Task: estimate the r2SCAN-D4/SMD//B3LYP-D4 with no outer waters result for the aqueous conversion of [La(OH)(H2O)7]²⁺ (dodecahedral, singlet) to [La(OH)(H2O)5]²⁺ (octahedral, singlet) (balanced by liquid water) (remark: not checked against measurements).
Answer: standard Gibbs free energy change at 25 °C 15.8 kJ mol⁻¹

Task: estimate the PBE0-D3(BJ)/SMD//B3LYP-D4 with no outer waters result for the aqueous conversion of [Ce(C6H4O2)(H2O)7]⁺ (tricapped trigonal prismatic, doublet, ligand bound by 2 phenolic O) to [Ce(C6H4O2)(H2O)5]⁺ (capped trigonal prismatic, doublet, ligand bound by 2 phenolic O) (balanced by liquid water; ligand, in any protonation state: catecholate) (remark: not checked against measurements).
Answer: standard Gibbs free energy change at 25 °C -17.4 kJ mol⁻¹

Q: What does LC-ωPBE-D3(BJ)/SMD//B3LYP-D4 with no outer waters give for the aqueous conversion of [AsO2(H3SiO4)(OH)]⁻ (tetrahedral, singlet, ligand bound by 1 O, protonated at O ×3) to [As(H3SiO4)(OH)5]⁻ (octahedral, singlet, ligand bound by 1 O, protonated at O ×3) (balanced by liquid water; ligand, in any protonation state: silicate) (remark: not checked against measurements)?
A: The standard Gibbs free energy change at 25 °C is 42.3 kJ mol⁻¹.

Q: What does r2SCAN-D4/SMD//B3LYP-D4 with no outer waters give for the aqueous conversion of C4H5O5⁻ (singlet, closed by a hydrogen bond from an acidic OH to another of its oxygens, protonated at alcohol O and carboxyl O) to C4H5O5⁻ (singlet, protonated at alcohol O and carboxyl O) (ligand, in any protonation state: L-malate) (remark: not checked against measurements)?
A: The standard Gibbs free energy change at 25 °C is 19.8 kJ mol⁻¹.

Q: What does LC-ωPBE-D3(BJ)/SMD//B3LYP-D4 with no outer waters give for the aqueous conversion of [Co(CH3O3S)(H2O)5]⁺ (octahedral, quartet, ligand bound by 1 sulfuryl O) to [Co(CH3O3S)(H2O)4]⁺ (octahedral, quartet, ligand bound by 2 sulfuryl O) (balanced by liquid water; ligand, in any protonation state: methanesulfonate) (remark: not checked against measurements)?
A: The standard Gibbs free energy change at 25 °C is 11.2 kJ mol⁻¹.

Q: What does LC-ωPBE-D3(BJ)/SMD//B3LYP-D4 with no outer waters give for the aqueous conversion of [Sn(HPO4)(H2O)3] (distorted seesaw, singlet, ligand bound by 1 phosphoryl O, protonated at phosphoryl O) to [Sn(HPO4)(H2O)2] (trigonal pyramidal, singlet, ligand bound by 1 phosphoryl O, protonated at phosphoryl O) (balanced by liquid water; ligand, in any protonation state: phosphate) (remark: not checked against measurements)?
A: The standard Gibbs free energy change at 25 °C is 3.7 kJ mol⁻¹.

Task: estimate the PBE0-D3(BJ)/SMD//B3LYP-D4 with no outer waters result for the aqueous conversion of [Co(NH3)(OH)(H2O)4]⁺ (octahedral, quartet) to [Co(NH3)(OH)(H2O)3]⁺ (trigonal bipyramidal, quartet) (any H2O consumed or released counted as liquid water) (remark: not checked against measurements; a structure keeps a stray imaginary mode).
Answer: standard Gibbs free energy change at 25 °C -1.8 kJ mol⁻¹

Task: estimate the PBE0-D3(BJ)/SMD//B3LYP-D4 with no outer waters result for the aqueous conversion of [Ti(C6H5O7)(OH)(H2O)2] (distorted octahedral, singlet, ligand bound by 1 alcohol O and 2 carboxyl O, protonated at carboxyl O) to [Ti(C6H6O7)(OH)2(H2O)] (octahedral, singlet, ligand bound by 1 alcohol O and 2 carboxyl O, protonated at carboxyl O ×2) (balanced by liquid water; ligand, in any protonation state: citrate) (remark: not checked against measurements).
Answer: standard Gibbs free energy change at 25 °C 4.5 kJ mol⁻¹